[rev-vdW-DF2] hafnium zirconium niobium nitride HfZrNbN3 [Imm2], ε_biax = +1.6% in the (001) plane, all other strains zero: density of states within about 0.2 eV of the Fermi level = 0.328 states/eV per atom, energy relative to the unstrained cell = 11.60 meV/atom, mean in-plane stress, positive in tension = 9.785 GPa
[DFT-r2SCAN] niobium molybdenum selenide NbMoSe4 [P-6m2]: density of states within about 0.2 eV of the Fermi level = 0.447 states/eV per atom